First-principles data

rev-vdW-DF2 gives a substitutional phosphorus impurity at the antimony site (P$_{Sb}$) in Ga$_4$GeSb$_2$Te (No. 121) (1 in 10) (remark: doubtful: it includes the strain energy of another functional's geometry) a ΔE$_{sub}$ of -0.36 eV.
r2SCAN+SOC predicts that a substitutional zinc impurity at the indium site (Zn$_{In}$) in Ca$_5$In$_2$ (No. 15) (1 in 8) (remark: doubtful: it includes the strain energy of another functional's geometry) has a ΔE$_{sub}$ of 1.32 eV.
PET-OMat-S (machine-learned potential) predicts that a substitutional magnesium impurity at the copper site (Mg$_{Cu}$) in Pt$_7$Cu (No. 225) (1 in 4) has a ΔE$_{sub}$ of -2.08 eV.
DFT-HSE06 gives a substitutional copper impurity at the niobium site (Cu$_{Nb}$) in A15 Nb$_3$Pt (No. 223) (1 in 24) a ΔE$_{sub}$ of 0.63 eV.
DFT-HSE06 gives a substitutional lead impurity at the arsenic site (Pb$_{As}$) (site 2 of 3) in Ca$_2$Pt$_3$CuAs$_4$ (No. 21) (1 in 12) a ΔE$_{sub}$ of 1.06 eV.
DFT-HSE06 predicts that a substitutional barium impurity at the potassium site (Ba$_{K}$) in KH$_3$O$_2$ (No. 14) (1 in 8) (remark: doubtful: the cell isn't fully relaxed) has a ΔE$_{sub}$ of 1.01 eV.
DFT-HSE06 predicts that a substitutional nickel impurity at the germanium site (Ni$_{Ge}$) (site 1 of 2) in Y$_8$Ge$_5$Te (No. 82) (1 in 10) has a ΔE$_{sub}$ of 1.74 eV.
DFT-HSE06 gives a substitutional bismuth impurity at the selenium site (Bi$_{Se}$) in Ni$_3$Se$_4$O$_{10}$Cl$_2$ (No. 12) (1 in 8) (remark: not the ground state) a ΔE$_{sub}$ of 1.31 eV.
DFT-PBEsol predicts that Be substituting for Au in Au (Im-3m) (1 in 32) has a ΔE$_{sub}$ of 0.10 eV.
BEEF-vdW gives Sn substituting for Ge (site 3 of 3) in Sr2Pt3ZnGe4 (C222) (1 in 12) (remark: doubtful: it includes the strain energy of another functional's geometry) a ΔE$_{sub}$ of -0.07 eV.
OFR2 predicts that a substitutional beryllium impurity at the tin site (Be$_{Sn}$) in L12 Pt$_3$Sn (No. 221) (1 in 8) (remark: doubtful: it includes the strain energy of another functional's geometry) has a ΔE$_{sub}$ of 0.49 eV.
DFT-HSE06 gives a substitutional cobalt impurity at the iridium site (Co$_{Ir}$) in ScIrO$_4$ (No. 14) (1 in 8) (remark: doubtful: it includes the strain energy of another functional's geometry) a ΔE$_{sub}$ of -2.60 eV.